First-principles data

Calculations on a Ru substitutional on Zr (Ru<sub>Zr</sub>) in baddeleyite (zirconium dioxide) (charge -1, spin 1/2, about C1 symmetry, nucleus: O with 1 Ru at 2.00 Å and 2 Zr at 2.05 to 2.08 Å, 2.0 Å from the atom with the most spin) with r²SCAN on HSE06 geometries yield a quadrupole coupling eQVzz/h of ¹⁷O of -3.54 MHz and a net spin on the atom (in its Voronoi cell) of 0.024 electrons.

With r²SCAN on HSE06 geometries, we obtain for Ge on Al's site next to N on O's site in α-Al2O3 [R-3c] (charge +1, spin 1/2, about C1 symmetry, nucleus: O with 3 Al at 1.89 to 2.01 Å and 1 Ge at 1.96 Å, 2.69 Å from the atom with the most spin) a quadrupole coupling eQVzz/h of ¹⁷O of 2.78 MHz and a net spin on the atom (in its Voronoi cell) of 0.021 electrons.

Calculations on an Y substitutional on Hf complexed with a Zr substitutional on Hf (Y<sub>Hf</sub>–Zr<sub>Hf</sub>) in monoclinic hafnia [No. 14] (charge +1, spin 1, about C1 symmetry, nucleus: O with 3 Hf at 2.06 to 2.16 Å, 2.6 Å from the atom with the most spin) with r²SCAN on HSE06 geometries yield a quadrupole coupling eQVzz/h of ¹⁷O of -1.74 MHz and a net spin on the atom (in its Voronoi cell) of 0.116 electrons.

With r²SCAN on HSE06 geometries, we obtain for an Al substitutional on Hf complexed with a Ti substitutional on Hf (Al<sub>Hf</sub>–Ti<sub>Hf</sub>) in HfZrO<sub>4</sub> (HZO) [No. 7] (polar orthorhombic phase, Hf and Zr in alternate (001) planes, charge -2, spin 1/2, about C1 symmetry, nucleus: O with 2 Zr at 2.09 to 2.22 Å, 1 Al at 2.10 Å and 1 Ti at 2.12 Å, 2.12 Å from the atom with the most spin) (remark: the sign means little, as η is near 1) a quadrupole coupling eQVzz/h of ¹⁷O of 0.81 MHz.